DFT results

Calculations on the (100) surface of ZrTa2Si2 (P4/mbm) (10.3 Å film) with SOGGA (remark: doubtful: it includes the strain energy of another functional's geometry) yield a specific surface energy of 2.91 J m⁻². Calculations on the (100) surface of AgCuSn (I4/mmm) (4.1 Å film) with PBEsol yield a specific surface energy of 0.92 J m⁻². With vdW-DF, we obtain for a (100) slab of ZnNiBaAs$_2$ (I-4m2) (d$_{slab}$ = 4.1 Å) (remark: doubtful: it includes the strain energy of another functional's geometry) a specific surface energy of 0.67 J m⁻². Calculations on the (100) surface of Ti3Sn2N5 (C2/m) (10.0 Å film) with PET-OMat-S (machine-learned potential) yield a specific surface energy of -0.61 J m⁻². With MACE-MPA-0 (machine-learned potential), we obtain for the (110) surface of PtPd5Ag4 (P4/mmm) (5.9 Å film) a specific surface energy of 1.23 J m⁻². Calculations on the (100) surface of BaMgO2 (P4/nmm) (5.9 Å film) with rigid-ion Morse (force field) yield a specific surface energy of 1.06 J m⁻². Calculations on a (100) slab of Nb$_5$Ta$_8$ (P-1) (d$_{slab}$ = 5.2 Å) with MACE-MPA-0 (machine-learned potential) yield a specific surface energy of 2.37 J m⁻². With PBEsol+SOC, we obtain for a (110) slab of caesium hexachlororuthenate(IV) (Fm-3m) (d$_{slab}$ = 3.6 Å) (remark: doubtful: it includes the strain energy of another functional's geometry) a specific surface energy of 0.13 J m⁻². With LDA, we obtain for a (0001) slab of Al$_2$Nb$_2$Ti$_3$ (R-3m) (d$_{slab}$ = 6.7 Å) a specific surface energy of 2.65 J m⁻². With LDA, we obtain for a (110) slab of ZrScN$_2$ (P4/mmm) (d$_{slab}$ = 11.3 Å) (remark: doubtful: it includes the strain energy of another functional's geometry) a specific surface energy of 1.77 J m⁻². Calculations on a (11-20) slab of AgKF$_6$ (R-3m) (d$_{slab}$ = 7.7 Å) with SevenNet-l3i5+D3(BJ) (machine-learned potential) yield a specific surface energy of 0.16 J m⁻². With MACE-MPA-0 (machine-learned potential), we obtain for a (110) slab of Mn$_2$CrC (Cmcm) (d$_{slab}$ = 5.1 Å) a specific surface energy of 3.06 J m⁻². Calculations on a (100) slab of Ga$_2$AlN$_3$ (Cmc2$_1$) (d$_{slab}$ = 4.7 Å) with r2SCAN yield a specific surface energy of 2.10 J m⁻². Calculations on a (11-20) slab of RhNaRb$_2$Cl$_6$ (P-3m1) (d$_{slab}$ = 10.4 Å) with MS2 (remark: doubtful: it includes the strain energy of another functional's geometry) yield a specific surface energy of 0.17 J m⁻². Calculations on a (10-11) slab of Cr$_6$ZrGe$_6$ (P6/mmm) (d$_{slab}$ = 3.8 Å) with HSE06 (remark: doubtful: it includes the strain energy of another functional's geometry) yield a specific surface energy of 1.68 J m⁻². Calculations on a (100) slab of Ga$_2$InBaGe (C2) (d$_{slab}$ = 7.2 Å) with PBEsol yield a specific surface energy of 0.55 J m⁻². With MACE-MPA-0 (machine-learned potential), we obtain for a (100) slab of Zn$_4$Pt$_2$Ba (P4$_2$/mnm) (d$_{slab}$ = 11.8 Å) a specific surface energy of 0.92 J m⁻². With PBEsol, we obtain for a (010) slab of Cu$_4$Pt$_2$Co (Immm) (d$_{slab}$ = 7.2 Å) a specific surface energy of 2.01 J m⁻². Calculations on the (001) surface of HfCoSi2 (Cmcm) (3.9 Å film) with r2SCAN yield a specific surface energy of 1.69 J m⁻². With r2SCAN, we obtain for the (100) surface of Mn3Pd7 (C2/m) (13.6 Å film) (remark: not the ground state; doubtful: it includes the strain energy of another functional's geometry) a specific surface energy of 1.64 J m⁻². Calculations on the (110) surface of Ti5Rh4Pt (P4/mmm) (8.2 Å film) with WC (remark: doubtful: it includes the strain energy of another functional's geometry) yield a specific surface energy of 2.31 J m⁻². Calculations on a (010) slab of CoTa (Cmcm) (d$_{slab}$ = 8.3 Å) with PBEsol yield a specific surface energy of 3.00 J m⁻². With PBEsol, we obtain for the (110) surface of V3W3N4 (P4mm) (4.1 Å film) a specific surface energy of 1.65 J m⁻². With PBEsol, we obtain for a (110) slab of ordered Hf$_{0.5}$Zr$_{0.5}$Ga (I4$_1$md) (d$_{slab}$ = 8.1 Å) a specific surface energy of 1.88 J m⁻². Calculations on a (100) slab of ScGeO (P4/nmm) (d$_{slab}$ = 7.4 Å) with vdW-DF-C09 (remark: doubtful: it includes the strain energy of another functional's geometry) yield a specific surface energy of 1.38 J m⁻². Calculations on a (100) slab of MoNbN (P4/nmm) (d$_{slab}$ = 6.1 Å) with r2SCAN yield a specific surface energy of 3.19 J m⁻². Calculations on the (11-20) surface of TiNbMo2N4 (P-6m2) (5.7 Å film) with r²SCAN+SOC yield a specific surface energy of 2.53 J m⁻². Calculations on a (100) slab of TaHf$_2$Si$_2$ (P4/mbm) (d$_{slab}$ = 10.2 Å) with rMS-RPBEl (remark: doubtful: it includes the strain energy of another functional's geometry) yield a specific surface energy of 2.67 J m⁻². Calculations on the (100) surface of Ca2CuO2Cl2 (I4/mmm) (9.6 Å film) with r²SCAN+D3(BJ) (remark: doubtful: it includes the strain energy of another functional's geometry) yield a specific surface energy of 1.14 J m⁻². With vdW-DF-cx, we obtain for a (010) slab of Ir$_2$Sr$_2$Si (C2/c) (d$_{slab}$ = 9.2 Å) (remark: doubtful: it includes the strain energy of another functional's geometry) a specific surface energy of 1.58 J m⁻². With GAM, we obtain for a (100) slab of ordered InP$_{0.5}$As$_{0.5}$ (Pca2$_1$) (d$_{slab}$ = 7.3 Å) (remark: doubtful: it includes the strain energy of another functional's geometry) a specific surface energy of 0.05 J m⁻². Calculations on a (100) slab of MoZrN (P4/nmm) (d$_{slab}$ = 4.8 Å) with PBEsol yield a specific surface energy of 3.16 J m⁻².